Simulation summary

rhombohedral Ga$_5$N$_2$PAs$_2$ in R3m, rhombohedral, (11$\bar{2}$0) face, 3.6-Å-thick slab by PBEsol => mean distance to the nearest neighbour 2.094 Å, distance between the film's outermost nuclei 2.854 Å, shortest distance between two atoms 1.840 Å
tetragonal LaCoBN in P4/nmm, tetragonal, (1 0 0) face, 16.6-Å-thick slab by r2SCAN => mean distance to the nearest neighbour 1.884 Å, distance between the film's outermost nuclei 14.83 Å, shortest distance between two atoms 1.395 Å
MgAuBiTe3 in P21/m, (110) surface, 7.8 Å film by PBEsol => mean distance to the nearest neighbour 2.774 Å, distance between the film's outermost nuclei 6.805 Å, shortest distance between two atoms 2.601 Å
tetragonal PbTe$_2$ in I4/mcm, tetragonal, (1 0 0) face, 6.9-Å-thick slab by r2SCAN => mean distance to the nearest neighbour 2.938 Å, distance between the film's outermost nuclei 5.592 Å, shortest distance between two atoms 2.776 Å
InGa3Se4 in Cm, sheet, 2 layers by HSE06+D3 => mean distance to the nearest neighbour 2.479 Å, height between the outermost atoms 13.40 Å, mean spacing of the layers 8.368 Å
tetragonal NbMn$_4$P$_2$ in P4$_2$/mnm, tetragonal, (1 0 0) face, 6.7-Å-thick slab by PBEsol (remark: doubtful) => mean distance to the nearest neighbour 2.338 Å, distance between the film's outermost nuclei 6.059 Å, shortest distance between two atoms 2.251 Å
Ra2SrPtO6 in Fm-3m, (110) surface, 12.1 Å film by r2SCAN => mean distance to the nearest neighbour 2.169 Å, distance between the film's outermost nuclei 11.39 Å, shortest distance between two atoms 1.867 Å
WC-type TaN, (11$\bar{2}$0) face, 5.9-Å-thick slab by r2SCAN => mean distance to the nearest neighbour 2.111 Å, distance between the film's outermost nuclei 4.198 Å, shortest distance between two atoms 2.052 Å
Ca$_2$Mg$_2$Cu, thin film exposing the (11$\bar{2}$0) face, roughly 8 angstroms thick, using the ordered phase's crystallographic axes, outermost calcium atoms replaced by strontium by PBEsol => mean distance to the nearest neighbour 2.763 Å, height between the outermost atoms 5.812 Å, distance from a replaced site to the nearest atom of the rest of the film 3.012 Å
NbTe2 in P63/mmc, sheet, 2 layers by r2SCAN+D3(BJ) => mean distance to the nearest neighbour 2.796 Å, height between the outermost atoms 10.46 Å, mean spacing of the layers 6.803 Å
Y2AgSe in Cmcm, (001) surface, 8.3 Å film by r2SCAN => mean distance to the nearest neighbour 2.860 Å, distance between the film's outermost nuclei 6.465 Å, shortest distance between two atoms 2.798 Å
monoclinic RuBiSb in P2$_1$/c, monoclinic, (1 0 0) face, 11.4-Å-thick slab by r2SCAN => mean distance to the nearest neighbour 2.612 Å, distance between the film's outermost nuclei 9.657 Å, shortest distance between two atoms 2.532 Å
Sr2AgAl in P21/m, (100) surface, 11.9 Å film by r2SCAN => mean distance to the nearest neighbour 2.928 Å, distance between the film's outermost nuclei 9.438 Å, shortest distance between two atoms 2.633 Å
monoclinic Ba$_2$CaTaO$_6$ in C2/m, monoclinic, (0 1 0) face, 8.9-Å-thick slab by PBEsol => mean distance to the nearest neighbour 2.137 Å, distance between the film's outermost nuclei 8.281 Å, shortest distance between two atoms 1.885 Å
tetragonal SrPt$_2$ZnGe in I$\bar{4}$m2, tetragonal, (1 0 0) face, 10.8-Å-thick slab by r2SCAN => mean distance to the nearest neighbour 2.633 Å, distance between the film's outermost nuclei 8.895 Å, shortest distance between two atoms 2.414 Å
orthorhombic Al$_2$GaPAs$_2$ in Imm2, orthorhombic, (0 1 0) face, 11.9-Å-thick slab by r2SCAN => mean distance to the nearest neighbour 2.388 Å, distance between the film's outermost nuclei 10.37 Å, shortest distance between two atoms 2.338 Å